First-principles data

When a C–Nb defect pair (C_O–Nb_Zr) in monoclinic ZrO2 (space group P21/c) (charge -2, spin 1/2, on the O site with 4 Zr at a mean 2.21 Å, about C1 symmetry, nucleus: O with 3 Zr at 2.14 to 2.25 Å and 1 Nb at 2.20 Å, 2.2 Å from the atom with the most spin) is calculated with HSE06, the ¹⁷O principal hyperfine coupling constant (smallest in magnitude) is 1.03 MHz, the ¹⁷O principal hyperfine coupling constant (middle by magnitude) is 3.03 MHz, the ¹⁷O HFC principal value Aii (greatest in magnitude) is -10.1 MHz and the core-polarisation term of the isotropic ¹⁷O HFCC is 1.59 MHz. When Sc on Ge's site in rutile GeO2 (space group P42/mnm) (charge 0, spin 1/2, about Cs symmetry, nucleus: O with 2 Ge at 1.82 to 1.84 Å and 1 Sc at 2.02 Å, 2.86 Å from the atom with the most spin, mean of 2 alike) is calculated with HSE06, the ¹⁷O principal hyperfine coupling constant (smallest in magnitude) is 0.28 MHz, the ¹⁷O principal hyperfine coupling constant (middle by magnitude) is 0.46 MHz, the ¹⁷O HFC principal value Aii (greatest in magnitude) is -9.92 MHz and the core-polarisation term of the isotropic ¹⁷O HFCC is 2.67 MHz. When Ir replacing Ti in rutile (TiO2) (charge +3, spin 1, about D2h symmetry, nucleus: O with 3 Ti at 1.94 to 2.00 Å, 4.56 Å from the atom with the most spin, mean of 8 alike) is calculated with HSE06 (remark: the ground state is unsure), the ¹⁷O principal hyperfine coupling constant (smallest in magnitude) is 0.16 MHz, the ¹⁷O principal hyperfine coupling constant (middle by magnitude) is 0.28 MHz, the ¹⁷O HFC principal value Aii (greatest in magnitude) is -1.35 MHz and the core-polarisation term of the isotropic ¹⁷O HFCC is 0.38 MHz. When an Al–Be defect pair (Al_Ga–Be_Ga) in beta-Ga2O3 (charge +1, spin 1, on the Ga site with 4 O at a mean 1.84 Å and the Ga site with 6 O at a mean 2.00 Å, about C1 symmetry, nucleus: O with 1 Be at 1.80 Å and 2 Ga at 2.16 to 2.18 Å, with the most spin) is calculated with HSE06, the ¹⁷O principal hyperfine coupling constant (smallest in magnitude) is 35.5 MHz, the ¹⁷O principal hyperfine coupling constant (middle by magnitude) is 40.3 MHz, the ¹⁷O HFC principal value Aii (greatest in magnitude) is -160 MHz and the core-polarisation term of the isotropic ¹⁷O HFCC is 58.5 MHz. When W replacing Hf in ferroelectric orthorhombic HfO2 (charge -1, spin 3/2, about C1 symmetry, nucleus: O with 2 Hf at 2.01 to 2.11 Å and 1 W at 2.07 Å, 2.07 Å from the atom with the most spin) is calculated with HSE06 (remark: the electron may be partly the host's own), the ¹⁷O principal hyperfine coupling constant (smallest in magnitude) is 2.63 MHz, the ¹⁷O principal hyperfine coupling constant (middle by magnitude) is -3.40 MHz, the ¹⁷O HFC principal value Aii (greatest in magnitude) is -4.76 MHz and the core-polarisation term of the isotropic ¹⁷O HFCC is 1.55 MHz. When a Ge–O defect pair (Ge_C–O_C) in diamond (C) (charge -1, spin 1/2, about C1 symmetry, nucleus: O with 1 C at 1.31 Å and 1 Ge at 1.71 Å, part of the defect, 1.88 Å from the atom with the most spin) is calculated with HSE06, the ¹⁷O principal hyperfine coupling constant (smallest in magnitude) is -202 MHz, the ¹⁷O principal hyperfine coupling constant (middle by magnitude) is -203 MHz, the ¹⁷O HFC principal value Aii (greatest in magnitude) is -239 MHz and the core-polarisation term of the isotropic ¹⁷O HFCC is 5.84 MHz. When Y on La's site next to interstitial H in hexagonal La2O3 (space group P-3m1) (charge 0, spin 1/2, about Cs symmetry, nucleus: O with 4 La at 2.35 to 2.43 Å and 1 H at 2.48 Å, 2.48 Å from the atom with the most spin) is calculated with HSE06 (remark: this charge is never the stable one), the ¹⁷O principal hyperfine coupling constant (smallest in magnitude) is -1.82 MHz, the ¹⁷O principal hyperfine coupling constant (middle by magnitude) is -1.89 MHz, the ¹⁷O HFC principal value Aii (greatest in magnitude) is -29.3 MHz and the core-polarisation term of the isotropic ¹⁷O HFCC is 7.81 MHz. When a Mg–Zn defect pair (Mg_In–Zn_In) in bixbyite In2O3 (space group Ia-3) (charge -1, spin 1/2, on the In site with 6 O at a mean 2.18 Å and the In site with 6 O at a mean 2.19 Å, about C1 symmetry, nucleus: O with 4 In at 2.15 to 2.25 Å, 2.71 Å from the atom with the most spin) is calculated with HSE06 (remark: this charge is never the stable one), the ¹⁷O principal hyperfine coupling constant (smallest in magnitude) is 0.99 MHz, the ¹⁷O principal hyperfine coupling constant (middle by magnitude) is 1.37 MHz, the ¹⁷O HFC principal value Aii (greatest in magnitude) is -26.8 MHz and the core-polarisation term of the isotropic ¹⁷O HFCC is 7.77 MHz.